First-principles data

We ran DFT (r2SCAN) on GaIr2Zr (space group P4/mmm) and found that its density of electronic states g(E) within roughly 0.2 eV on either side of the Fermi level is 0.318 states/eV per atom, its direction-averaged Drude plasma frequency is 4.857 eV, its intraband plasma frequency ωp (E ∥ ab) is 3.036 eV, its unscreened plasma frequency along c is 7.235 eV, its bulk resistivity × MFP, directional mean is 14.01 10⁻¹⁶ Ω m² and its in-plane ρλ product is 29.65 10⁻¹⁶ Ω m².
When In2Au2TeSe3 (space group C2) is calculated with DFT (r2SCAN), the Au-site bond length averaged over the 4 nearest neighbours is 2.802 Å.
When SrCdZn (space group P4/nmm) is calculated with hybrid DFT (HSE06), the lowest zone-center optical phonon frequency (negative if imaginary) is 67.81 cm-1.
When MgAs2O6 (space group C2/m) is calculated with optB88-vdW, the formation energy is -1.63 eV/atom.